Computed values

formula & space group & method & remark & ΔE$_{mix}$ vs. R-3 NaNbO$_{3}$ and R-3 NaTaO$_{3}$ [meV/atom] \\
\hline
Na2TaNbO6 & R3 & DFT (PBEsol) & doubtful: it includes the strain energy of another functional's geometry & 0.985 \\